{"compound": "perovskite (BaZrO3)_8 cell with 1 O missing and Al occupying 2 of the Zr positions", "system": "lowest-energy arrangement found, fully relaxed cell, Amm2", "method": "r²SCAN+rVV10", "remark": "not checked against measurements; its symmetry isn't settled", "effective number of nearest neighbors around Zr": 5.9, "maximum displacement of zirconium atoms from their ideal sites [Å]": 0.01, "mean aluminum–ligand distance [Å]": 1.908, "min. Al bond length [Å]": 1.802, "effective number of nearest neighbors around Al": 4.8, "maximum displacement of aluminum atoms from their ideal sites [Å]": 0.29}